DFT results

| Formula | Space group | System | Method | Closest O-Cu contact [Å] |
|---|---|---|---|---|
| Cu | Fm-3m | Si_Cu-O_i pair, 108-atom host supercell, defects separated by 1.65 Å, no host atom adjacent to both, 3 copper atoms next to the oxygen | r2SCAN | 1.92 |